r2SCAN predicts that Ge2Nb2O7 in P21 has a formation energy of -2.21 eV/atom.
r2SCAN+rVV10 gives LiTi5Te10 in P-1 a formation energy of -0.87 eV/atom.
r2SCAN predicts that Ti4PN2 in Cmcm has a formation energy of -1.60 eV/atom.
In experiments on NaVO3 (monoclinic, C2/c), the formation enthalpy is -1147 kJ/mol (298 K). r2SCAN gives beta-sodium trioxovanadate(V) in Pnma a formation energy of -2.49 eV/atom.